Simulation summary

r²SCAN+rVV10 predicts that CsCuZrSe3 [Cmcm] (elements: metals) (remark: another defect is cheaper) has a minimum anti-site pair energy of 2.14 eV.